Computed values

Calculations on La2AlCrS6 in P21/c with DFT (r2SCAN) yield an electrons per atom (filled shells, La 5d) of 1.7, an electrons per atom (filled shells, La 4f) of 0.2, a band centre from the valence band top (filled shells, La 4f) of -1.55 eV, an electrons per atom (filled shells, Al 3p) of 1.7, an electrons per atom (filled shells, Cr 3d) of 4.7 and a band centre from the valence band top (filled shells, Cr 3d) of -2.11 eV.
With DFT (r2SCAN), we obtain for MgPd6Al in P4/mmm an electrons per atom (filled shells, Pd 4d) of 9.4, a band centre from the Fermi level (filled shells, Pd 4d) of -2.71 eV, an electrons per atom (filled shells, Al 3p) of 2.0 and a band centre from the Fermi level (filled shells, Al 3p) of -3.84 eV.
Calculations on BiOF in R-3m with DFT (r2SCAN) yield an electrons per atom (filled shells, Bi 6s) of 1.8, a band centre from the valence band top (filled shells, Bi 6s) of -7.87 eV, an electrons per atom (filled shells, Bi 6p) of 1.2, a band centre from the valence band top (filled shells, Bi 6p) of -3.67 eV, an electrons per atom (filled shells, O 2p) of 5.0 and a band centre from the valence band top (filled shells, O 2p) of -2.14 eV.
With DFT (r2SCAN), we obtain for K3CeF7 in Cm an electrons per atom (filled shells, K 3p) of 6.0, a band centre from the valence band top (filled shells, K 3p) of -9.19 eV, an electrons per atom (filled shells, Ce 5d) of 1.2, a band centre from the valence band top (filled shells, Ce 5d) of -1.80 eV, an electrons per atom (filled shells, Ce 4f) of 0.8 and a band centre from the valence band top (filled shells, Ce 4f) of -0.84 eV.